Computed values

O vacancy near the SiO2 interface on the polar faces of 4H-SiC (model 3), in a-SiO2 5.3 Å from interface 1, the Si-face 4H-SiC(0001)/a-SiO2 interface, site bound to 2 Si by HSE (remark: one site in one model; not converged with the cell's size; this method missed its lab check) → (+2/0) charge transition level above the VBM of 4H-SiC 1.04 eV, +2/0 transition level below the CBM of 4H-SiC 2.10 eV, (+2/0) charge transition level above the a-SiO2 VBM 3.71 eV, (+2/0) charge transition level below the CBM of amorphous SiO2 3.76 eV
V_Si near the Al2O3/4H-SiC(0001) interface, distance 5.9 Å into the 4H-SiC layer from interface 1, 4H-SiC Si-face (0001) / Al2O3, site with 4 bonds to C by HSE (remark: one site in one model; a metastable level; the defect moves or rebonds away from this site; this method missed its lab check) → (+1/-1) charge transition level above the VBM of 4H-SiC 2.07 eV